DyH2 (Fm-3m): theory against experiment

### Formation energy
| source | value | notes |
|---|---|---|
| r2SCAN meta-GGA | -0.807 eV/atom | calculated |
| DFT (PBE) | -0.691 eV/atom | calculated |
| lab | -52.7 kcal/mol, or -0.762 eV/atom | formation enthalpy, from dissociation pressures |